First-principles data

With DFT-HSE06, we obtain for B on Si's site near the interface of nitrided SiO2 on the polar faces of 4H-SiC (3.7 Å into the 4H-SiC from interface 1, the Si face, (0001), of 4H-SiC against nitrided SiO2) (remark: one site in one model; this method missed its lab check) an ε(0/-1) − E_VBM, 4H-SiC of 0.98 eV.